DFT results

Within PET-OMAD-S (machine-learned potential), tetragonal ScZn$_2$Zr (P4/mmm) is found to have a bulk modulus of 92 GPa.
Within r2SCAN, Cs3RbPd2H8 (P-4) is found to have a bulk modulus of 13 GPa.
Within PBEsol, Sc3Au2Ga4 (C2/m) is found to have a bulk modulus of 102 GPa.
Within PET-OMAD-S (machine-learned potential), monoclinic SSc$_3$SeTe (C2/c) is found to have a bulk modulus of 85 GPa.
monoclinic Co$_4$Nb$_3$Si$_4$Ti (Pm) was studied in MACE-MPA-0 (machine-learned potential), where its bulk modulus equals 150 GPa.
tetragonal AlRh$_2$Sc$_3$ (P4/mmm) was studied in PBEsol, where its bulk modulus equals 116 GPa.
Within PBEsol, orthorhombic Cu$_3$Ir$_4$Pd (C222) is found to have a bulk modulus of 278 GPa.
Within PBEsol, orthorhombic AgBaO$_2$ (Cmmm) (remark: doubtful: it relaxed to a cell whose proportions differ from the given one's by over 8%) is found to have a bulk modulus of 97 GPa.